{"formula": "GaAlB2N4", "sg": "Cm", "case": "-2.4% biaxial strain in the (100) plane, other dimensions held", "xc": "TM", "E_strained − E_unstrained [meV atom⁻¹]": 21.16, "mean in-plane stress (negative in compression) [GPa]": -17.67}
{"formula": "BaPt2As", "sg": "I-42d", "case": "uniaxial strain ∥ [110]: -3%, transverse dimensions constant", "xc": "GGA-PBEsol", "remark": "doubtful", "E_strained − E_unstrained [meV atom⁻¹]": 6.759}
{"formula": "Mg5SSe4", "sg": "I4/mmm", "case": "+1.5% equibiaxial strain in (001), other strain components zero", "xc": "r²SCAN", "E_strained − E_unstrained [meV atom⁻¹]": 4.425, "mean in-plane stress (negative in compression) [GPa]": 2.271}
{"formula": "Ta3NbCo4Ge4", "sg": "P-43m", "case": "uniaxial strain ε = +0.5% along [110]", "xc": "GGA-PBEsol", "E_strained − E_unstrained [meV atom⁻¹]": 0.327, "uniaxial stress (+ tensile, − compressive) [GPa]": 1.399}
{"formula": "ZrPtSn", "sg": "F-43m", "case": "uniaxial strain ε = +1.5% along [001]", "xc": "GGA-PBEsol", "E_strained − E_unstrained [meV atom⁻¹]": 2.141, "uniaxial stress (+ tensile, − compressive) [GPa]": 2.292}
{"formula": "CsVOBrCl3", "sg": "P1", "case": "+2% biaxial strain in the (100) plane, other dimensions held", "xc": "r²SCAN", "E_strained − E_unstrained [meV atom⁻¹]": 1.543, "mean in-plane stress (negative in compression) [GPa]": 0.394}
{"formula": "palmierite-type Ba3Nb2O8", "sg": "R-3m", "case": "-2% biaxial strain in the (10-10) plane", "xc": "DFT-LDA", "E_strained − E_unstrained [meV atom⁻¹]": 7.018, "mean in-plane stress (negative in compression) [GPa]": -3.502}
{"formula": "hexagonal CdTe", "case": "+1.5% equibiaxial strain in (11-20), other strain components zero", "xc": "MS1", "E_strained − E_unstrained [meV atom⁻¹]": 3.561, "mean in-plane stress (negative in compression) [GPa]": 1.242}
{"formula": "Al5As3Sb2", "sg": "Imm2", "case": "(001) in-plane biaxial strain of +1%", "xc": "TM", "E_strained − E_unstrained [meV atom⁻¹]": 1.453, "mean in-plane stress (negative in compression) [GPa]": 0.925}
{"formula": "Al2B4N3P3", "sg": "C222", "case": "uniaxial strain ε = +3% along [100]", "xc": "PET-OMat-S (machine-learned potential)", "E_strained − E_unstrained [meV atom⁻¹]": 9.064, "uniaxial stress (+ tensile, − compressive) [GPa]": 9.601}
{"formula": "Ge3Ga3Sb3SeS2", "sg": "P31m", "case": "uniaxial strain ε = +2% along [11-20]", "xc": "r²SCAN+D3(BJ)", "E_strained − E_unstrained [meV atom⁻¹]": 2.618, "uniaxial stress (+ tensile, − compressive) [GPa]": 1.587}
{"formula": "HfTiAu2", "sg": "P4mm", "case": "(001) in-plane biaxial strain of -2.25%", "xc": "PET-MAD-S 1.6 (machine-learned potential)", "E_strained − E_unstrained [meV atom⁻¹]": 9.433, "mean in-plane stress (negative in compression) [GPa]": -3.651}
{"formula": "tetragonal BaO2", "case": "uniaxial strain ε = +0.75% along [110]", "xc": "PBEsol+D3(BJ)", "E_strained − E_unstrained [meV atom⁻¹]": 0.353, "uniaxial stress (+ tensile, − compressive) [GPa]": 1.123}
{"formula": "Cd2Zn3S3Se2", "sg": "Imm2", "case": "(010) in-plane biaxial strain of +1%", "xc": "MACE-MPA-0+D3(BJ) (machine-learned potential)", "E_strained − E_unstrained [meV atom⁻¹]": 1.554, "mean in-plane stress (negative in compression) [GPa]": 1.079}
{"formula": "1T-HfS2", "sg": "P-3m1", "case": "+0.5% biaxial strain in the (0001) plane", "xc": "r²SCAN+D3(BJ)", "E_strained − E_unstrained [meV atom⁻¹]": 0.545, "mean in-plane stress (negative in compression) [GPa]": 0.892}
{"formula": "Mg5S3SeTe", "sg": "Imm2", "case": "shear strain of +6.75% between the [100] and [010] directions", "xc": "GGA-PBEsol", "E_strained − E_unstrained [meV atom⁻¹]": 3.825, "shear stress τ [GPa]": 0.726}